First-principles data

According to GGA-PBE, the H3C-Si-O-Si(CH2)-OH dimer structure has a strain and crowding energy of 1.22 eV per dimer and an ionisation energy of 3.67 eV.